Simulation summary

When LiAg$_{3}$Mn$_{2}$O$_{6}$ (C2/m) is calculated with r²SCAN+U, the mean Li Bader volume is 2.8 Å³, the mean Ag Bader volume is 17.0 Å³, the mean Mn Bader volume is 6.7 Å³ and the mean O Bader volume is 11.5 Å³.

We ran r²SCAN on DyCr$_{4}$Al$_{8}$ (I4/mmm) and found that its density of states at the Fermi energy is 0.28 per eV per atom.